Calculated properties

r2SCAN run on Si (space group Fd-3m), cleavage through a sheet of interstitial F in the (111) plane, 1.95 F per nm² or 1 per 4 primitive cells of the plane, neutral cell, cut between atomic planes 2.36 Å apart (remark: not checked against measurements) finished: change in the rigid work of separation per F atom (from the pure crystal's) = -2.47 eV, peak traction (in rigid separation) = 17.3 GPa, relative change in the peak traction (from the pure crystal's) = -22.3 %